According to r²SCAN+rVV10, a Cl atom (bonded to Ni and 2 Al of the surface; one of 2 alike) of reacted Cl2 (split into 2 × Cl (on Al and Ni)) on bare NiAl(110) surface (at a coverage of 1.08/nm²) (remark: other products may be lower) has a Cl–Ni(surf) bond length of 2.36 Å, a minimum Cl–Al bond distance to the substrate of 2.38 Å, a longest Cl–Al(surf) bond length of 2.63 Å and a Δz above the uppermost heavy atom of the adsorbate-free surface of 1.8 Å.